Calculated properties

1. Br in place of one Si atom 0.6 Å below the Si-terminated hexagonal MoSi2(10-11) surface, Br relaxes off the site: rev-vdW-DF2 perpendicular height of bromine measured from the outermost atoms of the clean surface 0.42 angstrom, distance of Br from the ideal lattice position 1.52 angstrom, shortest d(Br–Mo) 2.60 angstrom, net Bader charge of Br -0.47 e, maximum displacement of the host atoms 1.06 angstrom